First-principles data

Q: What does DFT (r2SCAN) give for SnGeMoO6 in P4_2nm?
A: The me* (∥ ab) is 9.9 m0 and the me* along c is 6.3 m0.

Task: estimate the DFT (r2SCAN) result for AcMgAgP2 in P3m1.
Answer: me* (∥ ab) 0.51 m0 and me* along c 1.1 m0

Q: What does r2SCAN+rVV10 give for C40H26K2O8 in C2/c?
A: The electron effective mass in a direction tilted 6 degrees from the c axis is 3.2 m0, the mn* at 6° to the bc-plane normal is 13 m0 and the electron effective mass me* along the b direction is 17 m0.

Task: estimate the r2SCAN+rVV10 result for C22H17N in C2.
Answer: electron effective mass along an axis tilted 7 degrees from [10−1] 0.82 m0, electron effective mass along an axis tilted 27 degrees from [101] 5.8 m0 and electron effective mass me* along the b direction 9.1 m0

Task: estimate the r2SCAN+rVV10 result for AcH2Br in P-3m1.
Answer: me* (∥ ab) 1.0 m0 and me* along c 1.9 m0

Task: estimate the r2SCAN+rVV10 result for MgHg2CdTe4 in I-42m.
Answer: me* (∥ ab) 0.077 m0 and me* along c 0.088 m0

Q: What does DFT (r2SCAN) give for Al2TeS4 in I4/m?
A: The me* (∥ ab) is 0.80 m0 and the me* along c is 1.9 m0.

Task: estimate the r2SCAN+U result for Li7Co3Mn2O12 in C2/m.
Answer: me* (3° from [100]) 5.1 m0, electron effective mass me* along the b direction 5.2 m0 and conduction-band effective mass at 3° from the normal to the (001) plane 16 m0